Crystal; Case; Theory; Remark; Initial-state Zn 1s binding-energy shift (relative to its element's mean in the defect-free film) [eV]; Initial-state Zn 1s binding-energy shift (relative to the same atom without the defect) [eV]
amorphous InGaZnO4 (cooled at 270 K/ps); "Zn atom (bonded to 4 O; 3.16 Å from the defect) at interstitial H (charge -1; as a hydroxyl; nearest metals Zn at 2.4 Å, Zn at 2.5 Å, Ga at 2.5 Å, Zn at 2.9 Å and Zn at 3.1 Å)"; r²SCAN; "not checked against measurements; a learned potential made the glass; metals trap two of the electrons, and in HSE06 such forms are almost never as stable as charge +1; without the cell's charged background, about 0.2 eV higher per unit of positive charge; with the core hole its sign may differ"; -0.14; 0.15